Task: estimate the AM05 result for MgTeO4 [No. 82].
Answer: mean electron mass 0.78 electron masses